Compound	System	Method	Remark	Result
O-covered Mo(110) (0.50 ML, threefold sites, 2×1)	surface O atom (bonded to 3 Mo, and to Hf of the adsorbate; 0.2 Å above the adsorbate-free surface's top heavy atom; one of 2 alike) beside reacted Hf(OtBu)4 (split into C12H27HfO3 (on O) and C4H9O (on Mo)), coverage 0.55 × 10¹⁴ cm⁻²	PBEsol ΔSCF on r2SCAN+rVV10 geometries	its lab check passed, but had no case like this; other products may be lower	O 1s core-level binding energy relative to EF (calibrated against one experimental peak) 530.69 eV
fully CH3-functionalized Si(111), one CH3 per top-layer atom	O atom (in HO2Ru; bonded to Ru) of reacted RuO4 (split into HORu (with H from the slab, on C) and 3 × O (on Si)), coverage 0.87 × 10¹⁴ cm⁻²	PBEsol ΔSCF on r2SCAN+rVV10 geometries	its lab check passed, but had no case like this; other products may be lower; less sure, as electrons probably drifted into a level that the hole pulls down	O 1s core ionization energy (relative to the vacuum level of the surface with no adsorbate, calibrated using one experimental peak) 533.94 eV
α-cristobalite SiO2(101) with 4.9 Q³ silanols/nm²	O atom (in C3H7O2V; bonded to C and V; accepting an H bond from O) of the adsorbed product of the step O-VO(OiPr)2* + H → O-VO(OiPr)* + iPrOH (earlier: VO(OiPr)3 binds at O-H and loses OiPr as iPrOH), coverage 0.61 × 10¹⁴ cm⁻²	r2SCAN ΔSCF on r2SCAN+rVV10 geometries	its lab check passed, but had no case like this; the product may have lower forms	O 1s core ionization energy (relative to the vacuum level of the surface with no adsorbate, calibrated using one experimental peak) 536.47 eV; O 1s CLS relative to the substrate component -1.51 eV; initial-state O 1s chemical shift referenced to the substrate signal -0.68 eV; O 1s XPS shift due to final-state effects, measured from the substrate's own peak -0.83 eV
amorphous SiO2 between Mo(110) electrodes with 1.8 more O per nm²	O atom (bonded to 2 Si at 1.65 Å with an angle of 123°; 2.9 Å from the defect's centre; 3.3 Å into the amorphous SiO2 from the electrode's outer plane) at C on O's site (1.4 Å outside the electrode's outer plane) in a stack	PBEsol ΔSCF on r2SCAN geometries	atoms' shifts narrowly missed their lab check; one small model of the interface; the stack has a lower, rebuilt form; the oxide's binding energies are probably too high	Fermi-level-referenced O 1s binding energy (calibrated with one measured line) 531.66 eV
hydroxylated m-ZrO2(-111) slab with 4.5 bridge-bonded OH per nm² of surface	surface O atom (bonded to 3 Zr, and to Zn of the adsorbate; 1.2 Å below the adsorbate-free surface's top heavy atom) beside intact adsorbed ZnEt2, coverage 0.75 × 10¹⁴ cm⁻²	HSE06 ΔSCF on r2SCAN+rVV10 geometries	its lab check passed, but had no case like this; a bond of the surface opens	O 1s core ionization energy (relative to the vacuum level of the surface with no adsorbate, calibrated using one experimental peak) 534.37 eV; O 1s CLS relative to the substrate component -0.27 eV
OH- and H-passivated Ge(100)-2×1 (one of each per dimer, OH lining one side of the row and H the other)	O atom (in HO4Ru; bonded to H and Ru; accepting an H bond from O) of reacted RuO4 (turned into HO4Ru (with H from the slab, on Ge)), coverage 0.78 × 10¹⁴ cm⁻²	HSE06 ΔSCF on r2SCAN+rVV10 geometries	its lab check passed, but had no case like this; other products may be lower	O 1s core ionization energy (relative to the vacuum level of the surface with no adsorbate, calibrated using one experimental peak) 535.77 eV
hydroxylated wurtzite ZnO(0001) (5.6 bridging OH/nm²)	O atom (bonded to C, and to Zn of the surface; accepting an H bond from O) of intact adsorbed CO, coverage 0.92 × 10¹⁴ cm⁻²	HSE06 ΔSCF on r2SCAN+rVV10 geometries	the slab has an unscreened polarization field; the slab's own field lowers the top's lines by roughly 0.2 eV against the substrate's; a bond of the surface opens	O 1s core ionization energy (relative to the vacuum level of the surface with no adsorbate, calibrated using one experimental peak) 534.15 eV; O 1s CLS relative to the substrate component 1.03 eV
bare GaAs (110) substrate	O atom (bonded to O, and to As of the surface) of intact adsorbed O2, coverage 0.74 × 10¹⁴ cm⁻²	PBEsol ΔSCF on r2SCAN+rVV10 geometries	its lab check passed, but had no case like this; a bond of the surface opens; less sure, as electrons probably drifted into a level that the hole pulls down	O 1s core ionization energy (relative to the vacuum level of the surface with no adsorbate, calibrated using one experimental peak) 536.70 eV
0.25 ML O(hcp)/Ru(0001)-(2×2)	O atom (bonded to H and Si, and to Ru of the surface; donating an H bond to O) of intact adsorbed SiMe3(OH), coverage 0.99 × 10¹⁴ cm⁻²	PBEsol ΔSCF on r2SCAN+rVV10 geometries	its lab check passed, but had no case like this	O 1s core-level binding energy relative to EF (calibrated against one experimental peak) 532.32 eV
bare TiN (100) substrate	O atom (bonded to C, and to Ti of the surface; one of 2 alike) of intact adsorbed RuCpEt(CO)2, coverage 0.86 × 10¹⁴ cm⁻²	PBEsol ΔSCF on r2SCAN+rVV10 geometries	its lab check passed, but had no case like this	O 1s core-level binding energy relative to EF (calibrated against one experimental peak) 532.14 eV
bare bixbyite In2O3(111)	surface O atom (bonded to 3 In, and to Si of the adsorbate; 0.2 Å above the adsorbate-free surface's top heavy atom) beside reacted SiH2I2 (split into H2ISi (on O) and I (on In)), coverage 0.56 per nm²	HSE06 ΔSCF on r2SCAN+rVV10 geometries	its lab check passed, but had no case like this; other products may be lower	O 1s core ionization energy (relative to the vacuum level of the surface with no adsorbate, calibrated using one experimental peak) 536.65 eV; O 1s CLS relative to the substrate component 1.75 eV
HfO2(-111) (monoclinic, hydroxylated, 2.3 terminal OH + 2.3 bridging OH + 2.3 H2O per nm²)	surface O atom (bonded to 3 Hf, and to Zn of the adsorbate; 1.9 Å below the adsorbate-free surface's top heavy atom) beside the adsorbed product of the step O-H* + ZnEt2 → O-ZnEt* + C2H6, coverage 0.76 × 10¹⁴ cm⁻²	PBEsol ΔSCF on r2SCAN+rVV10 geometries	its lab check passed, but had no case like this; the product may have lower forms	O 1s core ionization energy (relative to the vacuum level of the surface with no adsorbate, calibrated using one experimental peak) 534.66 eV; O 1s CLS relative to the substrate component -0.22 eV
β-phase Ga2O3 (010) facet with a hydroxyl layer of 5.8 terminally bound and 5.8 bridge-bonded OH per nm²	O atom (in C4H10AlO; bonded to C and Al, and to Ga of the surface; accepting an H bond from O) of the adsorbed product of the step O-H* + AlMe2(OiPr) → O-AlMe(OiPr)* + CH4, coverage 0.73 × 10¹⁴ cm⁻²	HSE06 ΔSCF on r2SCAN+rVV10 geometries	its lab check passed, but had no case like this; the product may have lower forms	O 1s core ionization energy (relative to the vacuum level of the surface with no adsorbate, calibrated using one experimental peak) 536.55 eV; O 1s CLS relative to the substrate component 0.80 eV
adsorbate-free Al (111) facet	O atom (in O3Ru; bonded to Ru, and to 2 Al of the surface; one of 2 alike) of reacted RuO4 (split into O3Ru (on Al) and O (on Al)), coverage 0.91 × 10¹⁴ cm⁻²	r2SCAN ΔSCF on r2SCAN+rVV10 geometries	its lab check passed, but had no case like this; other products may be lower	O 1s core-level binding energy relative to EF (calibrated against one experimental peak) 530.74 eV
amorphous Al2O3 with 7.2 OH groups/nm²	surface O atom (bonded to 2 Al, and to Zr of the adsorbate; 0.7 Å below the adsorbate-free surface's top heavy atom) beside reacted Zr(NMe2)4 (turned into C8H25N4Zr (with H from the slab, on O)), coverage 0.45 × 10¹⁴ cm⁻²	PBEsol ΔSCF on r2SCAN+rVV10 geometries	its lab check passed, but had no case like this; one small patch, and a learned potential made the glass; the surface is metastable, as it has a lower form; other products may be lower	O 1s core ionization energy (relative to the vacuum level of the surface with no adsorbate, calibrated using one experimental peak) 535.44 eV; O 1s CLS relative to the substrate component -0.60 eV
bare Cu2O (111) substrate	surface O atom (bonded to 3 Cu, and to Ga of the adsorbate; 0.4 Å below the adsorbate-free surface's top heavy atom) beside reacted GaEt3 (split into C4H10Ga (on O) and C2H5CuO (with CuO from the slab, with no bond to the surface)), coverage 0.81 × 10¹⁴ cm⁻²	HSE06 ΔSCF on r2SCAN+rVV10 geometries	its lab check passed, but had no case like this; another termination may be more stable; the surface is metastable, as it has a lower form; includes a rearrangement of the slab; other products may be lower	O 1s core ionization energy (relative to the vacuum level of the surface with no adsorbate, calibrated using one experimental peak) 535.78 eV; O 1s CLS relative to the substrate component 0.11 eV